DFT results

Q: What does r²SCAN+rVV10 give for Si0.5Ge0.5(100), with OH on each dimer's Si and H on its Ge, on alternate sides of the row, after replacing 3.3 OH per nm² by Cl (1.23 nm² slab cell) (remark: from a provisional projection; one random arrangement of the alloy)?
A: The average ICOHP per intact back bond to Ge or Si prior to modification, for surface Si subsequently coordinated by 1 added Cl is -5.37 eV and the average ICOHP of intact back bonds to Ge and Si after modification, for surface Si bonded to 1 added Cl is -5.29 eV.